Task: estimate the r2SCAN meta-GGA result for Ti at the Σ5 symmetric tilt grain boundary on the (210) plane with [001] tilt axis in fcc Rh (1 solute atom per 0.81 nm²) (remark: this method missed its lab check).
Answer: segregation energy at the most stable site, relative to a substitutional site in bulk Rh (negative = favorable segregation) -0.07 eV

Task: estimate the r2SCAN meta-GGA result for P at the coincidence interface of Rh(111) with N-terminated wurtzite AlN(000-1) (one solute atom per 0.75 nm², matched at 4:3 surface cells, rotated by 30°, AlN strained by -0.1% and -0.1%) (remark: not checked against measurements; an idealized interface, with no sites tried inside the AlN).
Answer: segregation energy at the most stable site, relative to a substitutional site in bulk Rh (negative = favorable segregation) -1.67 eV

Q: What does DFT (PBEsol) give for silicon at the coincidence-lattice interface of rhodium (111) with the (0001) face of β-phase Si3N4 (1.56 nm² of interface per solute atom, surface cell ratio 25:3, relative rotation 30°, residual Si3N4 strain 2% / 2%) (remark: not checked against measurements; an idealized interface, with no sites tried inside the Si3N4)?
A: The segregation energy at the most stable site, relative to a substitutional site in bulk Rh (negative = favorable segregation) is -0.86 eV.

Task: estimate the r2SCAN meta-GGA result for aluminum at the coincidence interface of rhodium (111) with silicon-terminated 3C-SiC(111) (solute on the most open Rh site, one per 0.75 nm², 4:3 cell match, 30° rotation, SiC strain 0.7% and 0.7%) (remark: not checked against measurements; an idealized interface, with no sites tried inside the SiC).
Answer: E_seg vs. substitutional solute in bulk Rh (E_seg < 0: segregation favored) 0.51 eV

Q: What does r2SCAN meta-GGA give for Cl at the Rh/SiO2 coincidence phase boundary, (111) plane of Rh against the O-terminated (0001) plane of α-quartz SiO2 (solute substitution for Rh at a distance of 0.3 Å from the interface plane, one solute per 0.81 nm², 13:4 surface-cell coincidence, 13.9° rotation, strain on SiO2 -1.5% and -1.5%) (remark: not checked against measurements; an idealized interface, with no sites tried inside the SiO2; a lower, rearranged form isn't counted; the solute relaxes over 1 Å off that site)?
A: The E_seg vs. substitutional solute in bulk Rh (E_seg < 0: segregation favored) is -2.56 eV.